At the DD-PBE0 on HSE06 geometries level, Fe on Ga's site next to Mg on Ga's site in wurtzite GaN [P63mc] (charge 0, spin 2, about Cs symmetry, nucleus: Ga with 4 N at 1.94 to 1.99 Å, 3.18 Å from the atom with the most spin, mean of 2 alike) (remark: the isotropic part lacks core polarization) shows an isotropic hf interaction constant a of ⁶⁹Ga of 11.4 MHz and a dipolar hyperfine coupling T(⁶⁹Ga) (A∥ = A_iso + 2T) of 0.76 MHz.